First-principles data

CaLaNi2Ga4 (space group Amm2, No. 38) was studied in r2SCAN, where its mean Bader charge (Ca) equals 1.37 e, its mean Bader charge (La) equals 1.40 e, its mean Bader charge (Ni) equals -0.77 e and its mean Bader charge (Ga) equals -0.31 e. Y3Cu6Sn5 (space group Immm) was studied in r2SCAN, where its mean Bader charge (Y) equals 1.64 e, its mean Bader charge (Cu) equals -0.37 e and its mean Bader charge (Sn) equals -0.54 e. Within r2SCAN+rVV10, Ca(NH3)2Br2 (space group C2/m, No. 12) is found to have a mean Bader charge (Ca) of 1.59 e, a mean Bader charge (N) of -1.22 e, a mean Bader charge (H) of 0.40 e and a mean Bader charge (Br) of -0.78 e. AgTeO4 (space group Pca21, No. 29) was studied in r2SCAN, where its mean Bader charge (Ag) equals 1.12 e, its mean Bader charge (Te) equals 3.43 e and its mean Bader charge (O) equals -1.14 e. Sc5Rh4Ir (space group P4/mmm, No. 123) was studied in r2SCAN, where its mean Bader charge (Sc) equals 1.59 e, its mean Bader charge (Rh) equals -1.55 e and its mean Bader charge (Ir) equals -1.74 e. Within r2SCAN+rVV10, KTlPbS2 (space group C2/m, No. 12) is found to have a mean Bader charge (K) of 0.79 e, a mean Bader charge (Tl) of 0.45 e, a mean Bader charge (Pb) of 0.89 e and a mean Bader charge (S) of -1.06 e. Sr3AsO (space group Cmcm) was studied in r2SCAN+rVV10, where its mean Bader charge (As) equals -2.08 e and its mean Bader charge (O) equals -1.55 e. Y8C3Se4S (space group R-3m, No. 166) was studied in r2SCAN, where its mean Bader charge (Y) equals 1.81 e, its mean Bader charge (C) equals -2.34 e, its mean Bader charge (Se) equals -1.46 e and its mean Bader charge (S) equals -1.61 e. UZrSe4 (space group C2/m, No. 12) was studied in r2SCAN+rVV10, where its mean Bader charge (U) equals 1.94 e, its mean Bader charge (Zr) equals 2.04 e and its mean Bader charge (Se) equals -0.99 e. Within r2SCAN, Cu3GaGe (space group Pmmn, No. 59) is found to have a mean Bader charge (Cu) of -0.08 e, a mean Bader charge (Ga) of 0.26 e and a mean Bader charge (Ge) of 0.00 e. Within r2SCAN+rVV10, Rb3TbEr2S6 (space group C2/m, No. 12) is found to have a mean Bader charge (Rb) of 0.80 e, a mean Bader charge (Tb) of 1.96 e, a mean Bader charge (Er) of 1.98 e and a mean Bader charge (S) of -1.39 e. Within r2SCAN+U, Ra2UO4 (space group Pbam, No. 55) is found to have a mean Bader charge (Ra) of 1.56 e, a mean Bader charge (U) of 2.50 e and a mean Bader charge (O) of -1.40 e. Within r2SCAN, Na3Ca2AuO6 (space group C2/m) is found to have a mean Bader charge (Na) of 0.86 e, a mean Bader charge (Ca) of 1.54 e, a mean Bader charge (Au) of 1.55 e and a mean Bader charge (O) of -1.21 e. Within r2SCAN+rVV10, C15H10ClNOS2 (space group P-1, No. 2) is found to have a mean Bader charge (C) of 0.10 e, a mean Bader charge (H) of 0.07 e, a mean Bader charge (O) of -1.17 e, a mean Bader charge (N) of -1.26 e, a mean Bader charge (S) of 0.21 e and a mean Bader charge (Cl) of -0.26 e. Fe4Pd5Pt4 (space group I4/m, No. 87) was studied in r2SCAN, where its mean Bader charge (Fe) equals 0.88 e, its mean Bader charge (Pd) equals -0.28 e and its mean Bader charge (Pt) equals -0.53 e. Within r2SCAN, RbBF4 (space group Pnma, No. 62) is found to have a mean Bader charge (Rb) of 0.94 e, a mean Bader charge (B) of 2.52 e and a mean Bader charge (F) of -0.86 e.